First-principles data

1. In-Ga-Zn oxide (amorphous, 1:3:2 metal atomic ratio), Ga atom (bonded to 4 O; 3.98 Å from the defect) at interstitial H (charge +1; as a hydroxyl; nearest metals Ga at 2.3 Å, Zn at 2.4 Å, Zn at 2.7 Å, Zn at 2.7 Å and Ga at 3.2 Å): r2SCAN (remark: not checked against measurements; a learned potential made the glass; without the cell's charged background, about 0.2 eV higher per unit of positive charge; with the core hole its sign may differ) Ga 1s XPS binding energy shift (initial-state approximation) referenced to the mean of all Ga sites in the defect-free film 0.44 eV, Ga 1s BE shift (initial state only, same atom, defective minus pristine) 0.03 eV
2. β-Si3N4(0001) with 6.0 NH2 and 6.0 NH per nm², band of the symmetric N-H stretch of weakly hydrogen-bonded NH2 bonded to Si (one mode per cell) at the reacting site after the step N-H* + SiMe2(NMe2)2 → N-SiMe(NMe2)2* + CH4, 1.5 nm² cell: r2SCAN+rVV10 (remark: the product may have lower forms) ⟨d⟩ of the stretching bonds 1.014 angstrom, k_∥ (Cartesian, interatomic, along the bond) 40.7 eV/Å², H···N hydrogen bond distance 2.24 angstrom